Simulation summary

Crystal & System & Functional & Remark & Binding energy relative to 2 separated F interstitials 6.3 Å deep in amorphous InGaZnO4 (positive for binding), with the Fermi level at the a-InGaZnO4 VBM [eV] \\
\hline
defect complex V_O + 2 F near the heterointerface of an amorphous Al2O3 film on amorphous InGaZnO4 & 0.7 angstroms inside the InGaZnO4 (amorphous) from interface 2 & DFT (r2SCAN) & one site in one model; a lower structure may be missing; not checked against measurements & 3.36 \\